## amorphous InGaZnO4 (cooled at 3 K/ps), O atom (bonded to 1 In and 2 Ga; 3.30 Å from the defect) at an O vacancy (charge 0; the missing O was bonded to 2 In and 1 Ga; nearest metals Ga at 1.6 Å, In at 1.8 Å, In at 2.4 Å, Ga at 3.3 Å and Zn at 3.4 Å)
r2SCAN results
remark: such values missed their lab check; a learned potential made the glass
¹⁷O quadrupolar coupling constant C_Q: 6.02 MHz
quadrupolar asymmetry: 0.17